Computed values

When the (100) surface of In2GaAl2Sb5 (Imm2) (6.8 Å film) is calculated with PET-OMat-S (machine-learned potential), the surface energy γ is 0.44 J/m2.
We ran DFT-r2SCAN on the CaCu2Si2(100) surface (No. 139) (4.1 Å film) (remark: doubtful: it includes the strain energy of another functional's geometry) and found that its surface energy γ is 1.27 J/m2.
We ran EAM (force field) on the WCo(11-20) surface (No. 187) (6.7 Å film) and found that its surface energy γ is 2.47 J/m2.
We ran SevenNet-0 (machine-learned potential) on the rock salt KF(110) surface (7.5 Å film) and found that its surface energy γ is 0.41 J/m2.
When the (11-20) surface of NiCdZnSn (P3m1) (6.3 Å film) is calculated with DFT-PBEsol, the surface energy γ is 0.96 J/m2.
When the TiSiGe(100) surface (No. 12) (20.6 Å film) is calculated with DFT-r2SCAN (remark: doubtful: it includes the strain energy of another functional's geometry), the surface energy γ is 1.47 J/m2.
When the CoPtGeSi(001) surface (No. 4) (11.0 Å film) is calculated with DFT-PBE (remark: doubtful: it includes the strain energy of another functional's geometry), the surface energy γ is 0.99 J/m2.
Experiment gives K (bcc, Im-3m) a mean surface energy of 0.149 J/m². When the dhcp K(10-10) surface (12.2 Å film) is calculated with DFT-PBEsol (remark: doubtful: it includes the strain energy of another functional's geometry), the surface energy γ is 0.12 J/m2.
We ran DFT-PBEsol on the CoAuInBi(010) surface (No. 31) (14.2 Å film) and found that its surface energy γ is 1.02 J/m2.
We ran optB88-vdW on the TiPtSi2(100) surface (No. 31) (8.1 Å film) (remark: doubtful: it includes the strain energy of another functional's geometry) and found that its surface energy γ is 1.17 J/m2.
We ran DFT-PBEsol on the TiCoSi(10-10) surface (No. 189) (20.6 Å film) and found that its surface energy γ is 3.11 J/m2.
We ran PET-OMAD-S (machine-learned potential) on the AlAs(110) surface (8.1 Å film) and found that its surface energy γ is 0.77 J/m2.
When the (010) surface of H-LaBO3 (P21/m) (5.1 Å film) is calculated with DFT-PBE, the surface energy γ is 0.93 J/m2.
When the (10-10) surface of TiMoN2 (P-3m1) (9.8 Å film) is calculated with DFT-PBE (remark: doubtful: it includes the strain energy of another functional's geometry), the surface energy γ is 1.91 J/m2.
We ran DFT-PBE on the SnGeO4(001) surface (No. 88) (10.7 Å film) (remark: doubtful: it includes the strain energy of another functional's geometry) and found that its surface energy γ is 0.33 J/m2.
When the epsilon-Ti2N(100) surface (No. 136) (12.4 Å film) is calculated with SevenNet-0 (machine-learned potential), the surface energy γ is 2.47 J/m2.
We ran DFT-PBEsol on the wurtzite CdS(10-10) surface (No. 186) (10.7 Å film) and found that its surface energy γ is 0.39 J/m2.
When the CaMnBi2(100) surface (No. 129) (4.6 Å film) is calculated with DFT-PBE (remark: not the ground state), the surface energy γ is 0.43 J/m2.
We ran DFT-r2SCAN on the MnFe6(100) surface (No. 12) (13.1 Å film) (remark: doubtful: it includes the strain energy of another functional's geometry) and found that its surface energy γ is 2.58 J/m2.
When the (001) surface of rock-salt BaSe (Fm-3m) (6.6 Å film) is calculated with PBE+rVV10L (remark: doubtful: it includes the strain energy of another functional's geometry), the surface energy γ is 0.37 J/m2.
We ran PW91 on the β-Lu2Si2O7(110) surface (5.3 Å film) (remark: doubtful: it includes the strain energy of another functional's geometry) and found that its surface energy γ is 1.19 J/m2.
We ran PET-OMat-S (machine-learned potential) on the (110) surface of thorite (ThSiO4) (12.6 Å film) and found that its surface energy γ is 1.04 J/m2.
When the Cd2SSe(11-20) surface (No. 166) (6.0 Å film) is calculated with SevenNet-l3i5 (machine-learned potential), the surface energy γ is 0.60 J/m2.
We ran DFT (LDA) on the PbSnS2(11-20) surface (No. 166) (4.2 Å film) (remark: doubtful: it includes the strain energy of another functional's geometry) and found that its surface energy γ is 0.39 J/m2.